First-principles data

Within PBE+D3(BJ), a substitutional As impurity at the S site (site 3 of 3) in WNbS$_{3}$Se (P3m1) (As doping level: 8.33%) is found to have a cell parameter a of 3.270 Å, a cell length c of 12.01 Å, an average of the 3 shortest interatomic distances from the doping site of 2.546 Å and an atomic volume change ΔΩ/Ω$_{0}$ of -0.034 %.